First-principles data

hydrogenated amorphous silicon carbonitride (SiCN:H) with 21% H (modelled as Si46N32C26H28), one Ne atom, at one cell's bottleneck, in a ring of 6 Si, 3 C and 3 N atoms, centred 0.69 Å from the nearest atom of the undisturbed glass, closest contact Ne to H 2.15 Å; PBE0-D3(BJ) on r2SCAN+rVV10 geometries (remark: not checked against measurements; the glass is a bond-switching model; bonds of the glass change; counted from a lower form of the glass); percolation barrier for diffusion through the glass, measured from the deepest site: 1.81 eV
ZrCp(NMe2)3 adsorbed on Ru(0001), with a quarter layer of O in hcp hollows (2×2), associative (non-dissociative) adsorption at 0.99 nm⁻²; vdW-DF2 (remark: not checked against measurements); adsorbate binding energy E<sub>b</sub> (more negative = stronger binding): -1.13 eV
gas-phase dissociative ionization e⁻ + In(C5Me5) → In + C5Me5⁺ + 2 e⁻; ωB97M-V//ωB97X-D3(BJ) (remark: not checked against measurements); E<sub>th</sub> (thermochemical, 0 K): 9.67 eV
tetragonal (P42/nmc) Hf0.5Zr0.5O2 with Y on 6.25% of the cation sites, Ti on 3.12% of the cation sites and compensating vacancies on 1.56% of the O sites, stress-free, one quasi-random Zr15Hf14Y2TiO63 cell; r2SCAN meta-GGA (remark: not checked against measurements); ⟨ε<sub>∞</sub>⟩: 4.88
the aqueous cleavage of the In-Sb bond of InCl2(H2O)-SbH2 (a cluster model of InSb) by acid hydrolysis with H3O⁺, 3 further explicit waters, etchant at 1 mol/L, hydrolysis; ωB97M-V/SMD//B3LYP-D4 (remark: this method missed its lab check; no saddle was found, so a constrained structure stands in for it; includes the metal's uptake of water; the metal may hold too few waters); Gibbs free energy of TS2 (In–Sb bond cleavage) relative to the separated reactants at 25 °C: 54.1 kJ/mol
reaction GaI<sub>2</sub>(g) + e⁻ → GaI(g) + I⁻(g); CCSD(T)//ωB97X-D3(BJ) (remark: not checked against measurements); E<sub>th</sub> (thermochemical, 0 K): -1.97 eV
hydrogen interstitial (H_i) in a-In-Ga-Zn-O with In:Ga:Zn = 1:3:6, average over samples; DD-PBE0 + transition-state theory with r2SCAN prefactors (remark: a learned potential made the glass; the activation energy is too high, to judge by measurements); log₁₀ D<sub>q</sub> (cm² s⁻¹), q = +1, at 100 °C: -17.0; log₁₀ D<sub>q</sub> (cm² s⁻¹), q = +1, at 200 °C: -13.7; log₁₀ D<sub>q</sub> (cm² s⁻¹), q = +1, at 300 °C: -11.6; log₁₀ D<sub>q</sub> (cm² s⁻¹), q = +1, at 400 °C: -10.1
vacancy-compensated Ti-doped rocksalt Al<sub>0.75</sub>Sc<sub>0.25</sub>N (Ti on 12.5% and vacancies on 4.17% of all cation sites), stress-free, Al<sub>28</sub>Sc<sub>12</sub>Ti<sub>6</sub>N<sub>48</sub> SQS supercell, one configuration; HSE06 on r2SCAN+rVV10 geometries (remark: this method missed its lab check); computed E<sub>g</sub> (counting any defect levels): 1.42 eV
post-reaction complex in the gas-phase reaction of MoO<sub>2</sub>Br<sub>2</sub> with Si(OSiH<sub>3</sub>)<sub>3</sub> to give MoO<sub>2</sub>Br and SiBr(OSiH<sub>3</sub>)<sub>3</sub>, doublet; second reactant: a molecular model of an E′ centre, which is a threefold Si with an unpaired electron; surface modeled: silica; PW6B95-D3(BJ)//ωB97X-D3(BJ) (remark: not checked against measurements); enthalpy relative to the separated reactants at 298 K: -189.9 kJ/mol
H diffusion into the Cu(110) surface, 1.8 H atoms per nm², from the lowest-energy site up to 2.15 Å below the surface to the lowest-energy site 2.15–4.3 Å below it, without tunneling; rev-vdW-DF2 + harmonic transition-state theory; lg(k/s⁻¹) at 200 °C: 8.0; lg(k/s⁻¹) at 300 °C: 8.9; lg(k/s⁻¹) at 400 °C: 9.5
hexagonal La2O3 [P-3m1], vacancy of O next to a vacancy of O, charge -3, spin 3/2, on the O site with 4 La at a mean 2.39 Å and the O site with 4 La at a mean 2.39 Å, about C2h symmetry, nucleus: O with 4 La at 2.34 to 2.44 Å, 4.65 Å from the atom with the most spin, mean of 4 alike; DD-PBE0 on HSE06 geometries (remark: the ground state is unsure); isotropic ¹⁷O HFCC: -0.51 MHz; ¹⁷O anisotropic hfi parameter (A∥ − a)/2: -0.47 MHz; Voronoi atomic spin population ρ: 0.032 electrons
CH3NH adsorbed on Si-terminated ZrSi2(021) (axes c < a < b); r2SCAN+rVV10//rev-vdW-DF2 (remark: the same calculation in rev-vdW-DF2 missed its lab check); formation energy w.r.t. CH<sub>4</sub>(g) + NH<sub>3</sub>(g) + H<sub>2</sub>(g): -0.58 eV